tetragonal Al5W2 in P4/mbm / DFT (r2SCAN) / resistivity–mean free path product along the worst axis 24.5 ×10⁻¹⁶ Ω m²
trigonal Ga2LaPt2Y in P-3m1 / DFT (r2SCAN) / second-order elastic constant C11 178 GPa / second-order elastic constant C12 115 GPa / second-order elastic constant C13 75.3 GPa / second-order elastic constant C33 98.0 GPa / second-order elastic constant C44 27.7 GPa / second-order elastic constant C14 7.3 GPa
triclinic O7RaSi2Ti in P-1 / DFT (r2SCAN) / mean Bader charge on radium atoms 1.73 e / mean Bader charge on titanium atoms 2.26 e / mean Bader charge on silicon atoms 3.34 e / mean Bader charge on oxygen atoms -1.53 e
tetragonal Ni4P2U in P4_2/mnm / DFT (r2SCAN) / formation energy -0.73 eV/atom
tetragonal CuNi3Zn2 in P4/mmm / DFT (r2SCAN) / cell volume per atom 11.3 Å3/atom
LaBi2O4F in P4/mmm / hybrid DFT (HSE06) / calculated smallest direct gap 2.46 eV / calculated Eg^SOC 1.95 eV / calculated minimum direct band gap with spin-orbit coupling 2.31 eV
Bi4Te3Se3 in R3m / r2SCAN shifted to the HSE06 gap with spin–orbit coupling / refractive index for 589 nm light polarised normal to the c axis 4.76 / refractive index nc at 589 nm 5.67
YAsO in Imm2 / DFT (r2SCAN) (remark: metallic, and in good metals electrons carry most of the heat) / Pugh's ductility index (B/G) 2.59 / speed of longitudinal sound waves 5.19 km/s / sound velocity vT (shear mode) 2.62 km/s / average acoustic velocity 2.94 km/s / Debye temperature θD 331 K / glass limit of κ_lat 0.83 W m⁻¹ K⁻¹
CaY3Ag4 in P4/mmm / DFT (r2SCAN) / intraband plasma frequency 4.84 eV / rms band velocity at the Fermi level 5.82 ×10⁵ m/s / ρλ 12.6 ×10⁻¹⁶ Ω m² / plasma frequency along the direction where it is lowest 4.80 eV / max. plasma freq. 4.91 eV / ρλ product along the best axis 12.4 ×10⁻¹⁶ Ω m²
monoclinic GaNi2Pt6 in C2/m / DFT (r2SCAN) / mean Bader charge on nickel atoms 0.48 e / mean Bader charge on platinum atoms -0.32 e / mean Bader charge on gallium atoms 0.96 e
Rb5AgBi2 in P63/mmc / r2SCAN+rVV10 / 4p-projected electron count per Rb site in the occupied bands 6.0 / centroid of the occupied Rb 4p PDOS (E_VBM = 0) -12.37 eV / 4d-projected electron count per Ag site in the occupied bands 9.9 / centroid of the occupied Ag 4d PDOS (E_VBM = 0) -4.06 eV / 6s-projected electron count per Bi site in the occupied bands 1.8 / centroid of the occupied Bi 6s PDOS (E_VBM = 0) -9.49 eV
Y2MnNi2 in Immm / DFT (r2SCAN) / Y 4d PDOS at EF (states/eV/Y atom) 0.93 / Mn 3d PDOS at EF (states/eV/Mn atom) 0.51 / Ni 3d PDOS at EF (states/eV/Ni atom) 0.33